Task: estimate the r²SCAN result for a Zn atom (neighbours O at 1.92, 2.00, 2.01 and 2.02 Å; nearest metal Zn at 2.92 Å; 3.98 Å from the defect) at an O vacancy with one H 2.9 Å away (charge 0; as H on metal; the missing O was bonded to 3 In and 1 Ga; the metals nearest to the vacant site are In at 1.8 Å, In at 2.2 Å, Ga at 2.2 Å, In at 3.4 Å and In at 3.6 Å) in glassy InGaZnO₄ (remark: not checked against measurements; a learned potential made the glass; it may ionize in a larger cell; the isotropic part lacks core polarization; this form is never the stable one in HSE06).
Answer: contact hyperfine coupling to the Zn-67 nucleus 15.9 MHz, principal value of A(⁶⁷Zn) with the smallest magnitude 15.2 MHz, intermediate-magnitude principal value of the ⁶⁷Zn hyperfine tensor 15.5 MHz and zinc-67 principal hyperfine parameter A of largest magnitude 16.9 MHz

Q: What does HSE06 on r2SCAN geometries give for a Zn atom (neighbours O at 1.93, 1.95 and 2.05 Å; H at 1.72 Å; nearest metal Zn at 2.81 Å; 1.72 Å from the defect) at an O vacancy with one H 3.3 Å away (charge 0; as H on metal; the missing O was bonded to 1 In and 2 Zn; the metals nearest to the vacant site are In at 2.0 Å, In at 2.0 Å, In at 2.6 Å, In at 2.7 Å and In at 3.8 Å) in amorphous In-Zn oxide (In:Zn = 2:1) (remark: not checked against measurements; a learned potential made the glass; it may ionize in a larger cell; the isotropic part lacks core polarization; this form is never the stable one in HSE06)?
A: The contact hyperfine coupling to the Zn-67 nucleus is 22.3 MHz, the principal value of A(⁶⁷Zn) with the smallest magnitude is 19.6 MHz, the intermediate-magnitude principal value of the ⁶⁷Zn hyperfine tensor is 20.6 MHz and the zinc-67 principal hyperfine parameter A of largest magnitude is 26.7 MHz.